Formula	Space group	Functional	Average volume per atom [Å^3/atom]
cubic Fe2CuSi	Fm-3m	MACE-MPA-0 (machine-learned potential)	11.1
monoclinic Ge2BiO3	C2/m	r²SCAN+rVV10	16.8